{"formula": "GeP (germanium phosphide)", "sg": "P-3m1, no. 164", "case": "2D slab, 1-layer", "xc": "rev-vdW-DF2", "mean distance to the closest neighbouring atom [angstrom]": 2.358, "height difference Δz between the highest and lowest atoms [angstrom]": 4.602, "unit cell dimension a [angstrom]": 3.642}
{"formula": "As2GaIn", "sg": "Pmc21, no. 26", "case": "(110) face, film 10.7 angstroms in thickness", "xc": "LDA", "VBM depth below vacuum [eV]": 5.10}
{"formula": "CdZrF6 (cadmium hexafluorozirconate)", "sg": "Fm-3m, no. 225", "case": "(001) face, film 12.7 angstroms in thickness", "xc": "WC", "remark": "doubtful: it includes the strain energy of another functional's geometry", "E_surf [J m⁻²]": 0.31}
{"formula": "Ag3Cu3NiZn", "sg": "Amm2, no. 38", "xc": "LDA", "density of states within about 0.4 eV of the Fermi energy [states/eV per atom]": 0.373}
{"formula": "Ag2GeHgSSe3", "sg": "Cm, no. 8", "case": "(010) face, film 8.3 angstroms in thickness", "xc": "HSE06", "calculated direct gap Eg,dir [eV]": 2.215}
{"formula": "Mg15Si", "sg": "P-6m2, no. 187", "case": "neutral Si_i, 48-atom supercell", "xc": "optB88-vdW", "density of states within about 0.4 eV of the Fermi energy [states/eV per atom]": 0.405}
{"formula": "BaPdCuGa", "sg": "R3m", "case": "(11-20) surface, 4.4 Å film", "xc": "WC", "work function Φ [eV]": 3.12}
{"formula": "TiO2(B)", "sg": "C2/m", "case": "P substituting for O (site 2 of 4), 1 in 24", "xc": "PBEsol", "total spin moment ms of the cell [Bohr magnetons]": 1, "largest single-site spin moment (m_max) [Bohr magnetons]": 0.304}
{"formula": "Al3Ge2La3Rh", "sg": "P-62m, no. 189", "xc": "PET-OMat-S (machine-learned potential)", "elastic stiffness c44 [GPa]": 67.40, "Hill-averaged Poisson ratio": 0.290, "longitudinal sound speed in the polycrystalline material [km/s]": 4.451, "isotropic aggregate VS [km/s]": 2.421, "θD^el [K]": 284.2}
{"formula": "Ge2Hf2MoTa", "sg": "Pmc21, no. 26", "xc": "LAK", "density of states within about 0.4 eV of the Fermi energy [states/eV per atom]": 0.247}
{"formula": "PSi2Te3Y6", "sg": "C2/m, no. 12", "case": "neutral C_i, 36-atom supercell", "xc": "r2SCAN+SOC", "density of states within about 0.4 eV of the Fermi energy [states/eV per atom]": 0.222}
{"formula": "Pd5ScTe", "sg": "P4/mmm, no. 123", "case": "neutral Vac_Sc, pure-element reservoirs, 28-atom supercell", "xc": "OFR2", "formation energy E_f [eV]": 4.19}